DFT results

In5Bi2Te in Fmm2, neutral Bi vacancy (V_Bi), 32-atom cell by LDA => density of states within about 0.4 eV of the Fermi energy 0.440 states/eV per atom
Mg2WRh3 in P4/mmm, Ru-for-Rh substitution (Ru_Rh) (next to 8 Mg and 4 Rh), 1 in 12 by PBEsol => density of states within about 0.4 eV of the Fermi energy 0.708 states/eV per atom
Ta3W2 in I4/mmm, Nb-for-W substitution (Nb_W), 1 in 10 by TM => density of states within about 0.4 eV of the Fermi energy 0.971 states/eV per atom
Au4In7Bi in P-43m, Sb-for-Bi substitution (Sb_Bi), 1 in 4 by PBEsol (remark: doubtful) => density of states within about 0.4 eV of the Fermi energy 0.312 states/eV per atom
CaZrIr4Si4 in P4/mmm by rev-vdW-DF2 => density of states within about 0.4 eV of the Fermi energy 0.311 states/eV per atom
ZrNb3C3 in R3m, neutral Nb vacancy (V_Nb) (site 2 of 3), 28-atom cell by r2SCAN+SOC => density of states within about 0.4 eV of the Fermi energy 0.474 states/eV per atom
ZrNiGa in P-62m by PBEsol => density of states within about 0.4 eV of the Fermi energy 0.502 states/eV per atom
Sc8C3N in R-3m by PBEsol => density of states within about 0.4 eV of the Fermi energy 0.737 states/eV per atom
Ir8Pt in I4/mmm by r2SCAN => density of states within about 0.4 eV of the Fermi energy 0.971 states/eV per atom
YAlC in Cmcm by TASK => density of states within about 0.4 eV of the Fermi energy 0.112 states/eV per atom
ZrV4Mo in F-43m by HISS => density of states within about 0.4 eV of the Fermi energy 0.880 states/eV per atom
Pt5SSe9 in P3m1 by r2SCAN-L (remark: doubtful) => density of states within about 0.4 eV of the Fermi energy 0.228 states/eV per atom
BaAuGe in P2_13, Pt-for-Au substitution (Pt_Au), 12.5% Pt by r2SCAN => density of states within about 0.4 eV of the Fermi energy 0.450 states/eV per atom
5H-CaAlSi, Cd-for-Ca substitution (Cd_Ca) (site 3 of 3), 1 in 15 by BLYP => density of states within about 0.4 eV of the Fermi energy 0.347 states/eV per atom
Zr3Ti2Ir3 in P6_3/mcm, Fe-for-Ir substitution (Fe_Ir), 16.7% Fe by WC => density of states within about 0.4 eV of the Fermi energy 1.020 states/eV per atom
Ti3Ta2Al2C3 in R3m, neutral C vacancy (site 3 of 3), 40-atom cell by PBEsol => density of states within about 0.4 eV of the Fermi energy 0.434 states/eV per atom
Ba3Zn3Ga in P-1, Sr-for-Ba substitution (Sr_Ba) (7-fold site), 1 in 12 by optB88-vdW => density of states within about 0.4 eV of the Fermi energy 0.826 states/eV per atom
RhNi3Ag2 in P1 by HSE06 (remark: doubtful: the cells may differ in a second way, such as a distortion that only some of them made, so their differences needn't come from the stated change) => density of states within about 0.4 eV of the Fermi energy 0.329 states/eV per atom, near-E_F spin polarization -26.13 %, maximum atom-resolved spin moment 1.109 μ_B
VRh3 in Pm-3m by LDA => density of states within about 0.4 eV of the Fermi energy 0.765 states/eV per atom
Zr8Al4CN3 in P-3m1, Si substituting for Al (site 2 of 2), 1 in 12 by PBEsol => density of states within about 0.4 eV of the Fermi energy 0.377 states/eV per atom
Ba2Ga3Si in Fmmm, Al-for-Si substitution (Al_Si), 1 in 4 by HISS => density of states within about 0.4 eV of the Fermi energy 0.355 states/eV per atom
Zr2Ti6Si7Ge in Cm, neutral Si vacancy (site 2 of 5), 32-atom cell by PBEsol => density of states within about 0.4 eV of the Fermi energy 0.535 states/eV per atom
Co6BSi2 in P-62m, neutral Si vacancy (V_Si), 27-atom cell by PBEsol => density of states within about 0.4 eV of the Fermi energy 1.103 states/eV per atom, near-E_F spin polarization -45.82 %, net spin magnetization integrated over the cell 15.81 μ_B, maximum atom-resolved spin moment 1.128 μ_B
SrIrZnO5 in C2/c by optB88-vdW => density of states within about 0.4 eV of the Fermi energy 0.613 states/eV per atom, near-E_F spin polarization -5.16 %, maximum atom-resolved spin moment 0.701 μ_B
Cr4NiGaS8 in I-4m2, neutral S vacancy (next to 3 Cr and 1 Ni), 28-atom cell by r2SCAN (remark: doubtful: the cells may be in different spin or electronic states, so their differences needn't come from the stated change) => density of states within about 0.4 eV of the Fermi energy 0.236 states/eV per atom, near-E_F spin polarization 84.54 %
B2 nickel monoaluminide in Pm-3m, Mo-for-Al substitution (Mo_Al), 1 in 16 by PBEsol => density of states within about 0.4 eV of the Fermi energy 0.555 states/eV per atom
Ba2ScHfO6 in Fm-3m, neutral O vacancy (V_O), 30-atom cell by r2SCAN => density of states within about 0.4 eV of the Fermi energy 0.477 states/eV per atom
L11 PtCu in R-3m, Ti-for-Cu substitution (Ti_Cu), 1 in 16 by rev-vdW-DF2 => density of states within about 0.4 eV of the Fermi energy 0.522 states/eV per atom
HfNb3C4 in Cmmm, Ti-for-Nb substitution (Ti_Nb) (site 1 of 2), 1 in 12 by HSE06 => density of states within about 0.4 eV of the Fermi energy 0.264 states/eV per atom
InGaSb2 in R3m, neutral In on the Ga site (In_Ga) (site 1 of 2), 32-atom cell by PBEsol => density of states within about 0.4 eV of the Fermi energy 0.069 states/eV per atom
Zr3SnTe8 in P6_3mc, neutral interstitial Sn (Sn_i), 24-atom cell by HSE06 => density of states within about 0.4 eV of the Fermi energy 0.212 states/eV per atom
Ag2GaSnSe4 in I-4 by PBEsol => density of states within about 0.4 eV of the Fermi energy 0.303 states/eV per atom